the first transition state in the aqueous cleavage of the Si-Ge bond of Si(GeH3)2(OH)-GeH3 (a cluster model of SiGe) by water, 3 further explicit waters, in pure water, associative path; at this point: Si-O forms and H transfer | ωB97M-V/SMD//B3LYP-D4 | Wiberg bond order between the central Si and the leaving Ge: 0.67 | net atomic charge of the silicon centre from intrinsic atomic orbitals: 0.87 e | IAO charge on the leaving Ge: -0.06 e | Wiberg bond index of the forming Si–O bond: 0.45
the first transition state in the aqueous cleavage of the Si-Ge bond of Si(GeH3)3-GeH3 (a cluster model of SiGe) by OH⁻, 3 further explicit waters, etchant at 1 mol/L, associative path; at this point: Si-O forms | ωB97M-V/SMD//B3LYP-D4 | Wiberg bond order between the central Si and the leaving Ge: 0.85 | net atomic charge of the silicon centre from intrinsic atomic orbitals: 0.18 e | IAO charge on the leaving Ge: 0.09 e | Wiberg bond index of the forming Si–O bond: 0.17
first transition state (TS1) of Si–Ge bond cleavage by H2O, assisted by HF, in the Si(GeH3)(OH)2-GeH3 cluster model of SiGe in water, 3 further explicit waters, etchant at 1 mol/L, direct path with no adduct; at this point: Si-O forms, Si-Ge breaks and H transfer | ωB97M-V/SMD//B3LYP-D4 | Wiberg bond order between the central Si and the leaving Ge: 0.35 | net atomic charge of the silicon centre from intrinsic atomic orbitals: 1.43 e | IAO charge on the leaving Ge: -0.28 e | Wiberg bond index of the forming Si–O bond: 0.60
first transition state in the aqueous oxidation of the Si-Ge bond of Si(GeH3)2F-GeH3 (a cluster model of SiGe) by peracetic acid, 3 further explicit waters, etchant at 1 mol/L, multistep oxidation; at this point: Si-O forms and H transfer | ωB97M-V/SMD//B3LYP-D4 | Wiberg bond order between the central Si and the leaving Ge: 0.95 | net atomic charge of the silicon centre from intrinsic atomic orbitals: 0.68 e | IAO charge on the leaving Ge: 0.20 e | Wiberg bond index of the forming Si–O bond: 0.29
the first transition state in the aqueous cleavage of the Si-Ge bond of Si(GeH3)(OH)2-GeH3 (a cluster model of SiGe) by HO2⁻ (keeping its O-O bond), 3 further explicit waters, etchant at 1 mol/L, associative path; at this point: Si-O forms | ωB97M-V/SMD//B3LYP-D4 | Wiberg bond order between the central Si and the leaving Ge: 0.85 | net atomic charge of the silicon centre from intrinsic atomic orbitals: 1.19 e | IAO charge on the leaving Ge: 0.10 e | Wiberg bond index of the forming Si–O bond: 0.18
first transition state in the aqueous oxidation of the Si-Ge bond of Si(GeH3)(OH)2-GeH3 (a cluster model of SiGe) by H2O2 with HF, 3 further explicit waters, etchant at 1 mol/L, its parts already together, multistep oxidation; at this point: Si-O forms and 3 H transfers | ωB97M-V/SMD//B3LYP-D4 | Wiberg bond order between the central Si and the leaving Ge: 0.93 | net atomic charge of the silicon centre from intrinsic atomic orbitals: 1.09 e | IAO charge on the leaving Ge: 0.20 e | Wiberg bond index of the forming Si–O bond: 0.28
the first transition state in the aqueous cleavage of the Si-Ge bond of Si(OSiH3)3-GeH3 (a cluster model of SiGe under its native oxide) by HF, 3 further explicit waters, etchant at 1 mol/L, associative path; at this point: Si-F forms and H transfer | ωB97M-V/SMD//B3LYP-D4 | Wiberg bond order between the central Si and the leaving Ge: 0.89 | net atomic charge of the silicon centre from intrinsic atomic orbitals: 1.52 e | IAO charge on the leaving Ge: 0.17 e | Wiberg bond index of the forming Si–F bond: 0.25
first transition state in the aqueous oxidation of the Si-Ge bond of SiH(OH)2-GeH3 (a cluster model of SiGe) by H2O2, 3 further explicit waters, etchant at 1 mol/L, multistep oxidation; at this point: Si-O forms and H transfer | ωB97M-V/SMD//B3LYP-D4 | Wiberg bond order between the central Si and the leaving Ge: 0.88 | net atomic charge of the silicon centre from intrinsic atomic orbitals: 1.27 e | IAO charge on the leaving Ge: 0.12 e | Wiberg bond index of the forming Si–O bond: 0.34
first intermediate (INT1) of the SiHF2-GeH3 + OH⁻ reaction in water (Si–Ge bond cleavage, cluster model of SiGe), 3 further explicit waters, etchant at 1 mol/L, associative path; at this point: adduct | ωB97M-V/SMD//B3LYP-D4 | Wiberg bond order between the central Si and the leaving Ge: 0.88 | net atomic charge of the silicon centre from intrinsic atomic orbitals: 1.36 e | IAO charge on the leaving Ge: 0.10 e | Si–O Wiberg index for the newly created bond: 0.67
first transition state in the aqueous oxidation of the Si-Ge bond of SiH2(OH)-Ge(GeH3)3 (a cluster model of SiGe) by H2O2, 3 further explicit waters, etchant at 1 mol/L, multistep oxidation; at this point: Si-O forms and 2 H transfers | ωB97M-V/SMD//B3LYP-D4 | Wiberg bond order between the central Si and the leaving Ge: 0.84 | net atomic charge of the silicon centre from intrinsic atomic orbitals: 0.94 e | IAO charge on the leaving Ge: -0.20 e | Wiberg bond index of the forming Si–O bond: 0.42
second TS in the aqueous Si-Ge bond-breaking reaction between HF and the SiH(GeH3)F-GeH3 cluster model of SiGe, 3 further explicit waters, etchant at 1 mol/L, associative path; at this point: Si-Ge breaks | ωB97M-V/SMD//B3LYP-D4 | Wiberg bond order between the central Si and the leaving Ge: 0.37 | net atomic charge of the silicon centre from intrinsic atomic orbitals: 1.22 e | IAO charge on the leaving Ge: -0.27 e
third transition state for Si–Ge bond cleavage in Si(GeH3)3-GeH3 (SiGe cluster model) by HF in water, 3 further explicit waters, etchant at 1 mol/L, associative path; at this point: 2 H transfers | ωB97M-V/SMD//B3LYP-D4 | Wiberg bond order between the central Si and the leaving Ge: 0.05 | net atomic charge of the silicon centre from intrinsic atomic orbitals: 0.62 e | IAO charge on the leaving Ge: -0.29 e
the first intermediate in the aqueous cleavage of the Si-Ge bond of SiH2(OH)-GeH3 (a cluster model of SiGe) by water, 3 further explicit waters, in pure water, associative path; at this point: adduct | ωB97M-V/SMD//B3LYP-D4 | Wiberg bond order between the central Si and the leaving Ge: 0.71 | net atomic charge of the silicon centre from intrinsic atomic orbitals: 1.08 e | IAO charge on the leaving Ge: -0.04 e
first transition state (TS1) of Si–Ge bond cleavage by H2O, assisted by NH3, in the SiH2(GeH3)-GeH3 cluster model of SiGe in water, 3 further explicit waters, etchant at 1 mol/L, direct path with no adduct; at this point: Si-O forms, Si-Ge breaks and H transfer | ωB97M-V/SMD//B3LYP-D4 | Wiberg bond order between the central Si and the leaving Ge: 0.73 | net atomic charge of the silicon centre from intrinsic atomic orbitals: 0.56 e | IAO charge on the leaving Ge: 0.00 e | Wiberg bond index of the forming Si–O bond: 0.34
intermediate in the aqueous oxidation of the Si-Ge bond of SiH(GeH3)2-GeH3 (a cluster model of SiGe) by HO2⁻, 3 further explicit waters, etchant at 1 mol/L, multistep oxidation; at this point: adduct | ωB97M-V/SMD//B3LYP-D4 | Wiberg bond order between the central Si and the leaving Ge: 0.91 | net atomic charge of the silicon centre from intrinsic atomic orbitals: 0.49 e | IAO charge on the leaving Ge: 0.17 e | Si–O Wiberg index for the newly created bond: 0.41
the second transition state in the aqueous cleavage of the Si-Ge bond of Si(OH)3-GeH3 (a cluster model of SiGe) by F⁻, 3 further explicit waters, etchant at 1 mol/L, associative path; at this point: Si-Ge breaks | ωB97M-V/SMD//B3LYP-D4 | Wiberg bond order between the central Si and the leaving Ge: 0.39 | net atomic charge of the silicon centre from intrinsic atomic orbitals: 1.84 e | IAO charge on the leaving Ge: -0.26 e
the first transition state in the aqueous cleavage of the Si-Ge bond of Si(GeH3)(OH)2-GeH3 (a cluster model of SiGe) by HF with HCl, 3 further explicit waters, etchant at 1 mol/L, its parts already together, associative path; at this point: Si-F forms and H transfer | ωB97M-V/SMD//B3LYP-D4 | Wiberg bond order between the central Si and the leaving Ge: 0.90 | net atomic charge of the silicon centre from intrinsic atomic orbitals: 1.21 e | IAO charge on the leaving Ge: 0.17 e | Wiberg bond index of the forming Si–F bond: 0.22
the second transition state in the aqueous oxidation of the Si-Ge bond of Si(GeH3)(OH)2-GeH3 (a cluster model of SiGe) by peracetic acid, 3 further explicit waters, etchant at 1 mol/L, multistep oxidation; at this point: Ge-O forms, Si-Ge breaks and O-O breaks | ωB97M-V/SMD//B3LYP-D4 | Wiberg bond order between the central Si and the leaving Ge: 0.75 | net atomic charge of the silicon centre from intrinsic atomic orbitals: 1.31 e | IAO charge on the leaving Ge: 0.13 e
second transition state for Si–Ge bond cleavage in the SiGe cluster model Si(GeH3)(OH)2-GeH3 by HF and H3O⁺ in aqueous solution, 3 further explicit waters, etchant at 1 mol/L, its parts already together, associative path; at this point: Si-Ge breaks | ωB97M-V/SMD//B3LYP-D4 | Wiberg bond order between the central Si and the leaving Ge: 0.17 | net atomic charge of the silicon centre from intrinsic atomic orbitals: 1.53 e | IAO charge on the leaving Ge: -0.37 e
second transition state in the aqueous oxidation of the Si-Ge bond of Si(GeH3)(OH)2-GeH3 (a cluster model of SiGe) by H2O2 with NH3, 3 further explicit waters, etchant at 1 mol/L, its parts already together, multistep oxidation; at this point: Ge-O forms, Si-Ge breaks, O-O breaks and H transfer | ωB97M-V/SMD//B3LYP-D4 | Wiberg bond order between the central Si and the leaving Ge: 0.64 | net atomic charge of the silicon centre from intrinsic atomic orbitals: 1.28 e | IAO charge on the leaving Ge: 0.07 e
second transition state in the aqueous oxidation of the Si-Ge bond of SiF3-GeH3 (a cluster model of SiGe) by peracetic acid, 3 further explicit waters, etchant at 1 mol/L, multistep oxidation; at this point: Ge-O forms, Si-Ge breaks, O-O breaks and H transfer | ωB97M-V/SMD//B3LYP-D4 | Wiberg bond order between the central Si and the leaving Ge: 0.68 | net atomic charge of the silicon centre from intrinsic atomic orbitals: 1.76 e | IAO charge on the leaving Ge: 0.17 e
1st TS of Si-Ge scission in SiGe wet etching (etchant HF, water solvent, cluster model SiH2(OH)-GeH3), 3 further explicit waters, etchant at 1 mol/L, associative path; at this point: Si-F forms and 2 H transfers | ωB97M-V/SMD//B3LYP-D4 | Wiberg bond order between the central Si and the leaving Ge: 0.93 | net atomic charge of the silicon centre from intrinsic atomic orbitals: 0.94 e | IAO charge on the leaving Ge: 0.14 e | Wiberg bond index of the forming Si–F bond: 0.31
the first intermediate in the aqueous cleavage of the Si-Ge bond of SiH(GeH3)F-GeH3 (a cluster model of SiGe) by F⁻, 3 further explicit waters, etchant at 1 mol/L, associative path; at this point: adduct | ωB97M-V/SMD//B3LYP-D4 | Wiberg bond order between the central Si and the leaving Ge: 0.94 | net atomic charge of the silicon centre from intrinsic atomic orbitals: 0.88 e | IAO charge on the leaving Ge: 0.17 e
the first intermediate in the aqueous cleavage of the Si-Ge bond of SiH2F-GeH3 (a cluster model of SiGe) by F⁻, 3 further explicit waters, etchant at 1 mol/L, associative path; at this point: adduct | ωB97M-V/SMD//B3LYP-D4 | Wiberg bond order between the central Si and the leaving Ge: 0.94 | net atomic charge of the silicon centre from intrinsic atomic orbitals: 0.99 e | IAO charge on the leaving Ge: 0.14 e
first transition state in the aqueous cleavage of the Si-Ge bond of Si(GeH3)(OH)2-GeH3 (a cluster model of SiGe) by water (helped by F⁻), 3 further explicit waters, etchant at 1 mol/L, direct path with no adduct; at this point: Si-O forms, Si-Ge breaks and H transfer | ωB97M-V/SMD//B3LYP-D4 | Wiberg bond order between the central Si and the leaving Ge: 0.36 | net atomic charge of the silicon centre from intrinsic atomic orbitals: 1.42 e | IAO charge on the leaving Ge: -0.27 e | Wiberg bond index of the forming Si–O bond: 0.55
the second transition state in the aqueous oxidation of the Si-Ge bond of SiH2(OH)-GeH3 (a cluster model of SiGe) by peracetic acid, 3 further explicit waters, etchant at 1 mol/L, multistep oxidation; at this point: 2 H transfers | ωB97M-V/SMD//B3LYP-D4 | Wiberg bond order between the central Si and the leaving Ge: 0.92 | net atomic charge of the silicon centre from intrinsic atomic orbitals: 0.91 e | IAO charge on the leaving Ge: 0.12 e
the second transition state in the aqueous cleavage of the Si-Ge bond of SiH(SiH3)2-GeH3 (a cluster model of SiGe) by water, 3 further explicit waters, in pure water, direct path with no adduct; at this point: H transfer | ωB97M-V/SMD//B3LYP-D4 | Wiberg bond order between the central Si and the leaving Ge: 0.06 | net atomic charge of the silicon centre from intrinsic atomic orbitals: 0.62 e | IAO charge on the leaving Ge: -0.34 e
the second intermediate in the aqueous cleavage of the Si-Ge bond of SiH2(GeH3)-GeH3 (a cluster model of SiGe) by HF2⁻ with NH4⁺, 3 further explicit waters, etchant at 1 mol/L, its parts already together, associative path; at this point: with the bond broken and a new group on the center | ωB97M-V/SMD//B3LYP-D4 | Wiberg bond order between the central Si and the leaving Ge: 0.08 | net atomic charge of the silicon centre from intrinsic atomic orbitals: 0.86 e | IAO charge on the leaving Ge: -0.28 e | Si–F Wiberg index for the newly created bond: 0.52
first transition state in the aqueous oxidation of the Si-Ge bond of Si(GeH3)(OH)2-GeH3 (a cluster model of SiGe) by H2O2 with H3O⁺, 3 further explicit waters, etchant at 1 mol/L, its parts already together, multistep oxidation; at this point: Si-O forms and 2 H transfers | ωB97M-V/SMD//B3LYP-D4 | Wiberg bond order between the central Si and the leaving Ge: 0.92 | net atomic charge of the silicon centre from intrinsic atomic orbitals: 1.07 e | IAO charge on the leaving Ge: 0.18 e | Wiberg bond index of the forming Si–O bond: 0.22
the first transition state in the aqueous oxidation of the Si-Ge bond of SiHF2-GeH3 (a cluster model of SiGe) by H2O2, 3 further explicit waters, etchant at 1 mol/L, multistep oxidation; at this point: Si-O forms and H transfer | ωB97M-V/SMD//B3LYP-D4 | Wiberg bond order between the central Si and the leaving Ge: 0.90 | net atomic charge of the silicon centre from intrinsic atomic orbitals: 1.33 e | IAO charge on the leaving Ge: 0.14 e | Wiberg bond index of the forming Si–O bond: 0.36
SiH2F-GeH3 (solvent: water), before reaction begins at the bond denoted by the dash | ωB97M-V/SMD//B3LYP-D4 | Wiberg bond order between the central Si and the leaving Ge: 0.97 | net atomic charge of the silicon centre from intrinsic atomic orbitals: 0.96 e | IAO charge on the leaving Ge: 0.20 e | E_HOMO: -10.091 eV | LUMO eigenvalue (state may have diffuse character): 0.988 eV
1st TS of Si-Ge scission in SiGe wet etching (etchant HF, water solvent, cluster model SiHF2-GeH3), 3 further explicit waters, etchant at 1 mol/L, associative path; at this point: Si-F forms and H transfer | ωB97M-V/SMD//B3LYP-D4 | Wiberg bond order between the central Si and the leaving Ge: 0.95 | net atomic charge of the silicon centre from intrinsic atomic orbitals: 1.35 e | IAO charge on the leaving Ge: 0.19 e | Wiberg bond index of the forming Si–F bond: 0.13